crystal & symmetry & method & remark & result \\
\hline
Mg2CdO3 & Cc & r2SCAN & signs depend on the cell's orientation & piezoelectric coefficient e31 0.41 C/m2; piezoelectric coefficient e32 0.46 C/m2; piezoelectric coefficient e33 -0.92 C/m2; piezoelectric coefficient e35 -0.03 C/m2 \\
Li2EuGeS4 & I-42m & r2SCAN and HSE06 & signs depend on the cell's orientation & piezoelectric coefficient e14 -0.01 C/m2; piezoelectric coefficient e36 -0.42 C/m2 \\
half-Heusler LuNiBi & F-43m & r2SCAN & signs depend on the cell's orientation & piezoelectric coefficient e14 0.25 C/m2 \\
KMgBO3 & P213 & r2SCAN & signs depend on the cell's orientation & piezoelectric coefficient e14 0.09 C/m2 \\
GeS2 & I-42d & r2SCAN & signs depend on the cell's orientation & piezoelectric coefficient e14 0.00 C/m2; piezoelectric coefficient e36 0.15 C/m2 \\
SrLaMgRuO6 & Pc & r2SCAN and HSE06 & signs depend on the cell's orientation & piezoelectric coefficient e11 -0.18 C/m2; piezoelectric coefficient e12 -0.06 C/m2; piezoelectric coefficient e13 -0.02 C/m2; piezoelectric coefficient e15 -0.23 C/m2; piezoelectric coefficient e24 0.18 C/m2; piezoelectric coefficient e26 -0.08 C/m2 \\
CrTiMoO6 & P42nm & r2SCAN+U and HSE06 & signs depend on the cell's orientation & piezoelectric coefficient e15 0.76 C/m2; piezoelectric coefficient e31 0.51 C/m2; piezoelectric coefficient e33 1.49 C/m2 \\
K3VO2(SO4)2 & P21 & r2SCAN & signs depend on the cell's orientation & piezoelectric coefficient e14 -0.09 C/m2; piezoelectric coefficient e16 -0.12 C/m2; piezoelectric coefficient e21 -0.05 C/m2; piezoelectric coefficient e22 -0.15 C/m2; piezoelectric coefficient e23 -0.08 C/m2; piezoelectric coefficient e25 0.01 C/m2 \\
ordered AgInSe1.5S0.5 & C2 & r2SCAN+rVV10 and r2SCAN & signs depend on the cell's orientation & piezoelectric coefficient e14 0.06 C/m2; piezoelectric coefficient e16 -0.25 C/m2; piezoelectric coefficient e21 -0.10 C/m2; piezoelectric coefficient e22 0.06 C/m2; piezoelectric coefficient e23 0.41 C/m2; piezoelectric coefficient e25 0.16 C/m2 \\
Cu2MgIn2S5 & Cm & r2SCAN & signs depend on the cell's orientation & piezoelectric coefficient e31 0.18 C/m2; piezoelectric coefficient e32 -0.20 C/m2; piezoelectric coefficient e33 0.01 C/m2; piezoelectric coefficient e35 0.06 C/m2 \\
Ba2Ca2BiSbS & I4mm & r2SCAN+rVV10 and r2SCAN & signs depend on the cell's orientation & piezoelectric coefficient e15 0.00 C/m2; piezoelectric coefficient e31 0.00 C/m2; piezoelectric coefficient e33 -0.06 C/m2 \\
ordered Sn0.125Ge0.875Te & R3m & r2SCAN+rVV10 and r2SCAN & signs depend on the cell's orientation & piezoelectric coefficient e15 -2.61 C/m2; piezoelectric coefficient e22 0.60 C/m2; piezoelectric coefficient e31 0.17 C/m2; piezoelectric coefficient e33 -1.83 C/m2 \\
Ba2Ti6O11N2 & Cm & r2SCAN & signs depend on the cell's orientation & piezoelectric coefficient e31 0.47 C/m2; piezoelectric coefficient e32 0.36 C/m2; piezoelectric coefficient e33 0.46 C/m2; piezoelectric coefficient e35 0.01 C/m2 \\
Sr2MgBi2 & Cmc21 & r2SCAN+rVV10 and r2SCAN & signs depend on the cell's orientation & piezoelectric coefficient e15 -0.03 C/m2; piezoelectric coefficient e24 -0.19 C/m2; piezoelectric coefficient e31 0.03 C/m2; piezoelectric coefficient e32 -0.45 C/m2; piezoelectric coefficient e33 0.62 C/m2 \\
Y2VO4(PO4) & I-4m2 & r2SCAN & signs depend on the cell's orientation & piezoelectric coefficient e15 -0.27 C/m2; piezoelectric coefficient e31 0.09 C/m2 \\
Zn2Mo3O8 & P63mc & r2SCAN+U & signs depend on the cell's orientation & piezoelectric coefficient e15 0.11 C/m2; piezoelectric coefficient e31 0.23 C/m2; piezoelectric coefficient e33 0.13 C/m2 \\
ZrV2Se4 & Cm & r2SCAN and PBEsol+U & signs depend on the cell's orientation & piezoelectric coefficient e11 0.03 C/m2; piezoelectric coefficient e12 -0.16 C/m2; piezoelectric coefficient e13 0.01 C/m2; piezoelectric coefficient e15 -0.17 C/m2; piezoelectric coefficient e24 -0.02 C/m2; piezoelectric coefficient e26 0.09 C/m2 \\
CaLaMgTaO6 & Pc & r2SCAN & signs depend on the cell's orientation & piezoelectric coefficient e11 0.21 C/m2; piezoelectric coefficient e12 -0.17 C/m2; piezoelectric coefficient e13 -0.16 C/m2; piezoelectric coefficient e15 0.07 C/m2; piezoelectric coefficient e24 -0.06 C/m2; piezoelectric coefficient e26 -0.10 C/m2 \\
Mg2ZnCrN4 & I-42m & r2SCAN & signs depend on the cell's orientation & piezoelectric coefficient e14 -0.61 C/m2; piezoelectric coefficient e36 -0.49 C/m2 \\
CaInAlF6 & P312 & r2SCAN & signs depend on the cell's orientation & piezoelectric coefficient e14 0.02 C/m2; piezoelectric coefficient e22 -0.68 C/m2 \\
Ba6Mn5O15 & R32 & r2SCAN+U and HSE06 & signs depend on the cell's orientation & piezoelectric coefficient e11 0.25 C/m2; piezoelectric coefficient e14 0.02 C/m2 \\
InPSe2S2 & C2 & r2SCAN+rVV10 and r2SCAN & signs depend on the cell's orientation & piezoelectric coefficient e14 -0.02 C/m2; piezoelectric coefficient e16 -0.09 C/m2; piezoelectric coefficient e21 0.14 C/m2; piezoelectric coefficient e22 -0.08 C/m2; piezoelectric coefficient e23 -0.22 C/m2; piezoelectric coefficient e25 -0.19 C/m2 \\
Nb12MoO33 & P1 & r2SCAN & signs depend on the cell's orientation & piezoelectric coefficient e11 -0.04 C/m2; piezoelectric coefficient e12 0.08 C/m2; piezoelectric coefficient e13 -0.08 C/m2; piezoelectric coefficient e14 -0.13 C/m2; piezoelectric coefficient e15 0.00 C/m2; piezoelectric coefficient e16 0.00 C/m2 \\
Sr3LaMn2W2O12 & P1 & r2SCAN+U and HSE06 & signs depend on the cell's orientation & piezoelectric coefficient e21 -0.21 C/m2; piezoelectric coefficient e22 -0.18 C/m2; piezoelectric coefficient e23 -0.17 C/m2; piezoelectric coefficient e24 0.14 C/m2; piezoelectric coefficient e25 0.02 C/m2; piezoelectric coefficient e26 0.05 C/m2 \\
Zn3BeS4 & I-42m & r2SCAN & signs depend on the cell's orientation & piezoelectric coefficient e14 -0.07 C/m2; piezoelectric coefficient e36 -0.05 C/m2 \\
YNb3(PO4)6 & R3 & r2SCAN & signs depend on the cell's orientation & piezoelectric coefficient e11 -0.07 C/m2; piezoelectric coefficient e14 0.05 C/m2; piezoelectric coefficient e15 0.03 C/m2; piezoelectric coefficient e22 0.04 C/m2; piezoelectric coefficient e31 0.16 C/m2; piezoelectric coefficient e33 0.05 C/m2 \\
ordered Mg0.4Cd0.6Te0.2S0.8 & I-4m2 & r2SCAN+rVV10 and r2SCAN & signs depend on the cell's orientation & piezoelectric coefficient e15 -0.21 C/m2; piezoelectric coefficient e31 -0.34 C/m2 \\
NiMn2SnO6 & P1 & r2SCAN+U and HSE06 & signs depend on the cell's orientation & piezoelectric coefficient e31 -0.43 C/m2; piezoelectric coefficient e32 0.01 C/m2; piezoelectric coefficient e33 0.14 C/m2; piezoelectric coefficient e34 0.14 C/m2; piezoelectric coefficient e35 0.00 C/m2; piezoelectric coefficient e36 -0.05 C/m2 \\
TiMnIrSi & F-43m & r2SCAN & signs depend on the cell's orientation & piezoelectric coefficient e14 -0.68 C/m2 \\
ZnBeSe2 & Pmc21 & r2SCAN & signs depend on the cell's orientation & piezoelectric coefficient e15 0.02 C/m2; piezoelectric coefficient e24 0.01 C/m2; piezoelectric coefficient e31 0.00 C/m2; piezoelectric coefficient e32 0.00 C/m2; piezoelectric coefficient e33 -0.12 C/m2 \\
CeZrF7 & P21 & r2SCAN+U and HSE06 & signs depend on the cell's orientation & piezoelectric coefficient e14 -0.02 C/m2; piezoelectric coefficient e16 0.14 C/m2; piezoelectric coefficient e21 0.09 C/m2; piezoelectric coefficient e22 0.23 C/m2; piezoelectric coefficient e23 0.08 C/m2; piezoelectric coefficient e25 0.01 C/m2 \\
Si clathrate VIII & - & r2SCAN & signs depend on the cell's orientation & piezoelectric coefficient e14 0.00 C/m2 \\